Computed values

Within PBEsol, Sn2ZnCrO6 [R3, rhombohedral] is found to have a density of 6.529 g/cm^3, a ⟨dNN⟩ of 2.037 Å, a cell length a of 5.335 Å, a c-axis length of 13.95 Å and a mean bond length between the Cr site and its 6 nearest neighbours of 2.027 Å.
Within r2SCAN, PbSnNaKBr6 [R3, rhombohedral] is found to have a density of 4.028 g/cm^3, a ⟨dNN⟩ of 2.974 Å, a cell length a of 7.821 Å, a c-axis length of 20.25 Å, a mean interatomic distance between lead and its 6 nearest neighbouring atoms of 3.037 Å and a mean interatomic distance between tin and its 6 nearest neighbouring atoms of 2.998 Å.
ZnCd2MgS4 [P-42m, tetragonal] was studied in r2SCAN, where its density equals 3.972 g/cm^3, its ⟨dNN⟩ equals 2.414 Å, its cell length a equals 5.694 Å, its c-axis length equals 5.710 Å and its mean bond length between the S site and its 4 nearest neighbours equals 2.470 Å.
macedonite (TiPbO3) (+1% uniaxial strain along [100]) was studied in r2SCAN, where its density equals 7.632 g/cm^3, its ⟨dNN⟩ equals 1.985 Å, its longest center-to-vertex distance in the O coordination polyhedron equals 1.988 Å and its average transverse strain equals -0.706 %. In experiments on unstrained TiPbO3 (macedonite, tetragonal perovskite, P4mm), the density is 7.82 g/cm³.
Within r2SCAN, Cu3SbS2Te2 [Cmm2] is found to have a density of 5.661 g/cm^3, a ⟨dNN⟩ of 2.448 Å, a cell length a of 8.010 Å, a length of lattice vector b of 8.196 Å, a c-axis length of 5.645 Å and a mean bond length between the Sb site and its 2 nearest neighbours of 2.466 Å.
Within r2SCAN+D3(BJ), HgVBr4 [C2/m, monoclinic] (remark: not the ground state) is found to have a density of 5.699 g/cm^3, a ⟨dNN⟩ of 2.662 Å, a cell length a of 14.05 Å, a length of lattice vector b of 3.891 Å, a c-axis length of 6.957 Å and an interaxial angle β in the conventional cell of 119.0 degrees.
rock-salt BeO was studied in r2SCAN, where its density equals 3.489 g/cm^3, its ⟨dNN⟩ equals 1.812 Å, its cell length a equals 3.624 Å and its shortest interatomic distance involving Be equals 1.812 Å. Experiment gives BeO (P63mc) a density of 3000 kg/m³ (300 K).
Within r2SCAN, Mg6S5Te [Cm] is found to have a density of 2.469 g/cm^3, a ⟨dNN⟩ of 2.473 Å, a cell length a of 21.27 Å, a length of lattice vector b of 4.099 Å, a c-axis length of 7.090 Å and an interaxial angle β in the conventional cell of 109.3 degrees.
Within r2SCAN, Bi3GaZr2 [P-4m2, tetragonal] is found to have a density of 9.932 g/cm^3, a ⟨dNN⟩ of 3.000 Å, a cell length a of 4.059 Å, a c-axis length of 8.922 Å and a mean bond length between the Zr site and its 9 nearest neighbours of 3.087 Å.
Within r2SCAN, LaCuC2 [Cmcm] is found to have a density of 6.685 g/cm^3, a ⟨dNN⟩ of 1.898 Å, a cell length a of 4.464 Å, a length of lattice vector b of 9.826 Å, a c-axis length of 5.130 Å and a mean bond length between the Cu site and its 4 nearest neighbours of 2.235 Å.
BiCa4Te2Br [I4/mmm, tetragonal] was studied in HSE06, where its density equals 4.508 g/cm^3, its ⟨dNN⟩ equals 3.146 Å, its cell length a equals 6.343 Å, its c-axis length equals 12.90 Å and its mean interatomic distance between calcium and its 6 nearest neighbouring atoms equals 3.190 Å.
CdInNO [Pmc21] was studied in r2SCAN, where its density equals 6.658 g/cm^3, its ⟨dNN⟩ equals 2.140 Å, its cell length a equals 3.598 Å, its length of lattice vector b equals 6.184 Å, its c-axis length equals 5.767 Å and its mean bond length between the Cd site and its 4 nearest neighbours equals 2.237 Å.
Within r2SCAN, Nb2ZrSi2 [P4/mbm, tetragonal] is found to have a density of 6.637 g/cm^3, a ⟨dNN⟩ of 2.580 Å, a cell length a of 6.904 Å, a c-axis length of 3.498 Å and a mean bond length between the Nb site and its 6 nearest neighbours of 2.689 Å.
Within r2SCAN, MoRuTi2N2 [Imm2, orthorhombic] is found to have a density of 7.663 g/cm^3, a ⟨dNN⟩ of 2.075 Å, a cell length a of 4.185 Å, a length of lattice vector b of 4.234 Å, a c-axis length of 7.847 Å and a mean bond length between the Ru site and its 3 nearest neighbours of 2.133 Å.
Within r2SCAN, CuLaAs [P63/mmc, hexagonal] is found to have a density of 7.147 g/cm^3, a ⟨dNN⟩ of 2.673 Å, a cell length a of 4.150 Å, a c-axis length of 8.642 Å and a mean bond length between the Cu site and its 3 nearest neighbours of 2.396 Å.
Within r2SCAN, PdMgO3 [R-3, rhombohedral] is found to have a density of 5.649 g/cm^3, a ⟨dNN⟩ of 1.997 Å, a cell length a of 5.135 Å, a c-axis length of 13.80 Å and a mean bond length between the Mg site and its 6 nearest neighbours of 2.095 Å.